First-principles data

Crystal; Symmetry; Functional; Remark; Harmonic enthalpy of formation at 298 K (from solid Ni and F2 gas at 1 bar) [eV/atom]
NiF3; R-3; r2SCAN+rVV10//rev-vdW-DF2; "not checked against measurements; open d shells are described poorly without a U"; -1.978